Calculated properties

polar orthorhombic HfO2 (space group 29) with cation-site Y at 12.5% and compensating O vacancies on 3.12% of the O sublattice, (001) film at 0% biaxial strain, one quasi-random Hf28Y4O62 cell, uniform polarization reversal through the tetragonal structure
functional: r2SCAN+rVV10
remark: not checked against measurements; the tetragonal structure is distorted
barrier height for polarization switching: 40.4 meV per formula unit
energy of the switched state referenced to the as-built state, dopants staying on the same sites: 36.9 meV per formula unit
Psp (half the switching charge along c): 37.5 μC/cm²

polar orthorhombic ZrO2 (space group 29) with cation-site La at 6.25% and compensating O vacancies on 1.56% of the O sublattice, (001) film at -1% biaxial strain, one quasi-random Zr30La2O63 cell, lowest unconstrained path found for polarization reversal in 32 formula units
functional: HSE06 on r2SCAN+rVV10 geometries
remark: not checked against measurements
barrier height for polarization switching: 32.3 meV per formula unit

Pca21 ZrO2 with Se replacing 1.56% of the anions, stress-free, Zr32O63Se cell, uniform polarization reversal with oxygen crossing the cation planes, through Pbcm
functional: LDA
remark: not checked against measurements
barrier height for polarization switching: 111.9 meV per formula unit
energy of the switched state referenced to the as-built state, dopants staying on the same sites: 0.1 meV per formula unit
Psp (half the switching charge along c): 62.6 μC/cm²

wurtzite Al0.67Sc0.33N with Ca on 8.33% of the cation sites and Ti on 8.33% of the cation sites, stress-free, one quasi-random Al24Sc16Ti4Ca4N48 cell, lowest unconstrained path found for polarization reversal in 48 formula units
functional: r2SCAN
remark: not checked against measurements
barrier height for polarization switching: 56.2 meV per formula unit